Simulation summary

According to r²SCAN ΔSCF on HSE06 geometries, a Si atom (bonded to 1 H at 1.66 Å, 3 Si at 2.32 to 2.33 Å and 1 Ge at 2.57 Å; bonded to the added H; 8.0 Å into the Si0.75Ge0.25 from the other interface) at interstitial H (charge -1; 8.9 Å into the Si0.75Ge0.25 from the interface) in a stack of SiO2 on Si0.75Ge0.25(001) strained to Si (remark: atoms' shifts narrowly missed their lab check; one small model of the interface; the alloy is an ordered stand-in; the frozen core made Si's shifts 12% too large in test molecules) has a ΔBE(Si 2p) vs. the interior average of defect-free Si₀.₇₅Ge₀.₂₅ of -0.47 eV.

According to r²SCAN+rVV10, the band of the torsion of OH bonded to Si (one mode per cell) at the reacting site before the step Zn-O-H* + Hf(NMe2)4 → Zn-O-Hf(NMe2)3* + HNMe2 (earlier: ZnMe2 binds at O-H and loses Me as CH4, then H2O replaces the grafted group's Me with OH, releasing CH4) on α-cristobalite SiO₂(101) slab bearing 4.9 single silanols (≡Si-OH) per square nanometer of surface (in-plane cell area of 1.6 nm²) (remark: not checked against measurements) has an IR intensity per cell with the field normal to the surface of 0.4 km/mol.

At the LAK on r²SCAN geometries level, a Zn atom (bonded to 4 O at 1.89 to 2.03 Å) in amorphous ternary oxide containing indium and zinc in a mole ratio of 2 to 1 (quenched structure 7, no defects) (remark: such values missed their lab check; a learned potential made the glass) shows a ⁶⁷Zn quadrupole coupling C_Q (eQV_zz/h) of -17.6 MHz.

At the r²SCAN+rVV10 level, the 8-formula-unit perovskite BaZrO₃ cell containing 2 Y in place of Zr and 1 vacant O site (minimum-energy configuration among those tried, full stress relaxation, space group 25, pseudocubic axes a ≤ b ≤ c) (remark: not checked against measurements; includes local shifts around the defects) shows a mean Zr polar displacement ⟨ua⟩ of 0.000 Å, a mean polar off-centring of zirconium along the b axis of 0.025 Å and an average c-axis polar displacement of zirconium atoms of 0.000 Å.

According to r²SCAN with HSE06 band edges, the Co interstitial (Coᵢ) in fluorite cerium(IV) oxide (at the chemical-potential limit giving the lowest formation energy, Δμ(Co) = 0 eV (elemental reference)) (remark: a lower state may be missing; an unsure finite-size correction; not checked against measurements) has an E_form at the VBM (q = +5) of -4.74 eV.

At the DFT (r2SCAN) level, a N–N defect pair (N_O–N_O) in rutile stannic oxide (P4₂/mnm, No. 136) (charge +2, C1 symmetry, local vibrational mode: the only one, mainly a stretch of N-N) (remark: its lab check passed, but had no case like this) shows a harmonic vibrational wavenumber of 1324 cm-1 and a harmonic vibrational wavenumber after double ¹⁴N → ¹⁵N substitution of the defect's two N atoms of 1280 cm-1.

At the DFT-PBEsol level, Mg-Ge co-doped h-BN-like GaN (4.17% Mg, 4.17% Ge of cation sites), constrained to be planar (σ = 0, single SQS configuration, Ga₄₄Mg₂Ge₂N₄₈) (remark: not checked against measurements) shows an energy difference from the wurtzite phase, E − E_wurtzite of 446.3 meV per formula unit.

According to DFT (r2SCAN), an O atom (neighbours Ga at 2.02 Å (which has 5 O), In at 2.11 Å (4 O), In at 2.14 Å (5 O); 2.54 Å from the defect) at an O vacancy (charge 0; the missing O was bonded to 2 In and 2 Ga; nearest metals Ga at 1.6 Å, In at 2.0 Å, In at 2.2 Å, Ga at 2.2 Å and Zn at 3.5 Å) in amorphous InGaZnO_x (In/Ga/Zn molar ratio 2/3/1) (remark: not checked against measurements; a learned potential made the glass; with the core hole its sign may differ) has an initial-state O 1s binding energy relative to the average for oxygen in the defect-free film of 0.15 eV and an initial-state contribution to the O 1s binding energy shift, referenced to the same atom with no defect present of 0.34 eV.

At the rev-vdW-DF2 level, the reaction Cu(hfac)2(g) + 7/3 Al(CH3)3(g) → CuAl2(s) + 1/3 Al(hfac)(CH3)2(g) + CF2CCHCCF(g) + 19/3 CH3F(g) + 10/3 CO(g) + 2/3 HF(g) (hfac: hexafluoroacetylacetonate) (remark: this method missed its lab check, putting depositions too far uphill) shows an electronic reaction energy ΔEr of 6.18 eV, a ΔG at 200 °C with each gas at 1 bar of -0.06 eV, a ΔG at 300 °C with each gas at 1 bar of -1.30 eV and a ΔG at 400 °C with each gas at 1 bar of -2.52 eV.

At the DFT (r2SCAN) level, vanadium substituting for Ti in Ti₂N (dititanium nitride) (P4₂/mnm, No. 136) (rich limits from the elemental reference phases or the onset of spontaneous vacancy formation, neglecting secondary compound phases) (remark: not checked against measurements) shows a solution energy of V under Ti-rich conditions, relative to bulk V of 0.69 eV and a solution energy of V under N-rich conditions, relative to bulk V of -1.51 eV.

According to PBEsol on rescaled r²SCAN geometries, a freestanding (101̄0) thin film (t = 0.46 nm) of Al₃Ir (P6₃/mmc, No. 194) (4-atomic-layer slab with two Al-terminated surfaces) (remark: partly reconstructed from the ideal cut) has a DOS at EF of 0.425 states/(eV atom).

According to r²SCAN+rVV10, a Cl atom (bonded to 3 Ni of the surface) of the adsorbed product of the step MoCl5 → MoCl4* + Cl* on bare (111)-oriented nickel surface (at a coverage of 1.20/nm²) (remark: the product may have lower forms) has a shortest Cl(adsorbate)–Ni(surface) bond length of 2.29 Å, a largest Cl(adsorbate)–Ni(surface) bond distance of 2.31 Å and a height relative to the topmost heavy atom of the surface before adsorption of 1.8 Å.